compound	symmetry	case	functional	work function Φ [eV]
Li6Au	Cmcm	(110) surface	DFT-r2SCAN	2.8